- amorphous SiO2 with 4.1 OH per nm², reaction [C5H9O2]* + Hf(NMe2)4 → NMe2* + [C5H9O2]Hf(NMe2)3 (Hf(NMe2)4 = tetrakis(dimethylamido)hafnium) at a full inhibitor layer of pivalic acid (bound by tBuCOOH + OH* → C5H9O2* + H2O; 2.8 per nm²), less one molecule per cell,, 1.45 nm² cell: optB88-vdW//r²SCAN+rVV10 (remark: not checked against measurements; one patch of a glass that a learned potential made; the separated products may be too high; the slab has a lower form) reaction energy including product desorption, relative to the separated reactants -0.55 eV